Computed values

According to PBEsol+U, a (010) thin film of YPtAg (~14 Å thick, indexed on the ordered crystal's axes) has a calculated bandgap energy of 0.00 eV.
According to hybrid DFT (HSE06), the ordered PdIn0.5Ga0.5 (10-10) surface (P63/mmc) (d_slab = 10.8 Å) has a calculated bandgap energy of 0.00 eV.
According to HSEsol, the GaSiO3 (10-10) surface (P-31m) (d_slab = 8.1 Å) has a calculated bandgap energy of 4.50 eV.
At the hybrid DFT (HSE06) level, BeCd2ZnS4 (R3m) shows a calculated bandgap energy of 2.66 eV.